Simulation summary

r²SCAN run on rhombohedral BiNa₂SbO₆ (R3, No. 146) (remark: doubtful) finished: direction-averaged hole mass m_h (harmonic mean) = 6.036 m₀
LDA run on monoclinic Ga₂In₃Y₃N₈ (Cm, No. 8) (remark: doubtful) finished: direction-averaged hole mass m_h (harmonic mean) = 0.994 m₀
LDA run on rhombohedral Al₂SnGeO₆ (R3, No. 146) finished: direction-averaged hole mass m_h (harmonic mean) = 1.643 m₀
GGA-PBEsol run on monoclinic Al₂Ga₃As₂Sb₃ (Cm, No. 8) finished: direction-averaged hole mass m_h (harmonic mean) = 0.080 m₀, shear modulus (VRH average) = 33.93 GPa, isotropic Young's modulus in the Voigt–Reuss–Hill (VRH) scheme = 85.38 GPa
LDA run on tetragonal Cs₂SiCl₂F₄ (I4/mmm, No. 139) finished: direction-averaged hole mass m_h (harmonic mean) = 1.647 m₀
optB88-vdW run on orthorhombic Al₃GaSb₂As₂ (Amm2, No. 38) finished: direction-averaged hole mass m_h (harmonic mean) = 0.135 m₀
mBJ run on In3Ga3AsP2Sb3 (Pm) finished: direction-averaged hole mass m_h (harmonic mean) = 0.141 m₀
PBE+D4 run on MgSiO3 (C2/m) finished: direction-averaged hole mass m_h (harmonic mean) = 2.708 m₀
GGA-PBE run on monoclinic Al₄Sc₂LuLaO₁₂ (C2/m, No. 12) finished: direction-averaged hole mass m_h (harmonic mean) = 1.564 m₀, LaScAl₂O₆–LuScAl₂O₆ mixing energy (P3̄m1 endmembers as reference) = -7.572 meV atom⁻¹
non-SCC DFTB+LJ (tight binding) run on orthorhombic BN (Fmm2, No. 42), nanosheet, N = 4 layers finished: direction-averaged hole mass m_h (harmonic mean) = 0.652 m₀
BLYP run on monoclinic Mg₂Na₂SbP (Cm, No. 8) finished: direction-averaged hole mass m_h (harmonic mean) = 0.385 m₀
GGA-PBEsol run on orthorhombic Al₈Sb₇As (Fmm2, No. 42) finished: direction-averaged hole mass m_h (harmonic mean) = 0.179 m₀
GGA-PBEsol run on rhombohedral GaAlInScO₆ (R3, No. 146) (remark: doubtful) finished: direction-averaged hole mass m_h (harmonic mean) = 2.190 m₀
GGA-PBE run on CsKSnCl6 (F-43m) (remark: doubtful) finished: direction-averaged hole mass m_h (harmonic mean) = 1.556 m₀
GGA-PBEsol run on monoclinic In₃ScO₆ (Cm, No. 8) (remark: doubtful) finished: direction-averaged hole mass m_h (harmonic mean) = 2.115 m₀
rVV10 run on hexagonal GaInS₂ (P6₃mc, No. 186), nanosheet, 1-layer finished: direction-averaged hole mass m_h (harmonic mean) = 3.275 m₀
GGA-PBEsol run on tetragonal Sn₂CaSrO₆ (I4̄2m, No. 121) (remark: doubtful) finished: direction-averaged hole mass m_h (harmonic mean) = 1.534 m₀
r²SCAN run on rhombohedral CsGeI₃ (R3m, No. 160) finished: direction-averaged hole mass m_h (harmonic mean) = 0.172 m₀
GGA-PBE run on orthorhombic Li₄SiCPN₃ (Amm2, No. 38) (remark: doubtful) finished: direction-averaged hole mass m_h (harmonic mean) = 0.927 m₀
GGA-PBEsol run on monoclinic Sc₂GeSiO₇ (Cm, No. 8) (remark: doubtful) finished: direction-averaged hole mass m_h (harmonic mean) = 2.898 m₀
r²SCAN run on NaCl-type SrO finished: direction-averaged hole mass m_h (harmonic mean) = 0.893 m₀
GGA-PBEsol run on KCuS2 (Cmcm) (remark: doubtful) finished: direction-averaged hole mass m_h (harmonic mean) = 1.557 m₀
PBE+D3(BJ) run on orthorhombic In₄Se₃S (Pmn2₁, No. 31), nanosheet, N = 2 layers (remark: doubtful) finished: direction-averaged hole mass m_h (harmonic mean) = 2.544 m₀
mBJ run on orthorhombic Cd₄Se₂STe (Amm2, No. 38) finished: direction-averaged hole mass m_h (harmonic mean) = 0.396 m₀
GGA-PBEsol run on monoclinic Cd₂MgS₃ (Cm, No. 8) (remark: doubtful: it relaxed to a cell whose proportions differ from the given one's by over 8%) finished: direction-averaged hole mass m_h (harmonic mean) = 0.443 m₀
LDA run on cubic Al₄Sb₃As (P4̄3m, No. 215) finished: direction-averaged hole mass m_h (harmonic mean) = 0.154 m₀
GGA-PBEsol run on tetragonal CdMgSi₂As₄ (I4̄, No. 82) finished: direction-averaged hole mass m_h (harmonic mean) = 0.193 m₀, shear modulus (VRH average) = 29.67 GPa, isotropic Young's modulus in the Voigt–Reuss–Hill (VRH) scheme = 77.23 GPa, ω_max(Γ) of the simulation cell = 385.2 1/cm, MgSiAs₂–CdSiAs₂ mixing energy (I4̄2d endmembers as reference) = -1.176 meV atom⁻¹, isotropic Poisson ratio (VRH) = 0.301
optB88-vdW run on WMoSe4 (Pmma), sheet, 2 layers finished: direction-averaged hole mass m_h (harmonic mean) = 1.292 m₀
r²SCAN run on monoclinic RbBS₃ (P2₁/c, No. 14) finished: direction-averaged hole mass m_h (harmonic mean) = 1.634 m₀
GGA-PBEsol run on orthorhombic SnCd₂Mg₂SiO₈ (Imm2, No. 44) finished: direction-averaged hole mass m_h (harmonic mean) = 1.168 m₀, Mg₄SnSiO₈–Cd₄SnSiO₈ mixing energy (F4̄3m endmembers as reference) = 33.47 meV atom⁻¹
r2SCAN+D3(BJ) run on NbSeSBr2 (C2/m) finished: direction-averaged hole mass m_h (harmonic mean) = 1.810 m₀
GGA-PBE run on monoclinic Al₃Sc₂YN₆ (Cm, No. 8) finished: direction-averaged hole mass m_h (harmonic mean) = 0.733 m₀, YSc₅N₆–YAl₅N₆ mixing energy (C2/m endmembers as reference) = 94.89 meV atom⁻¹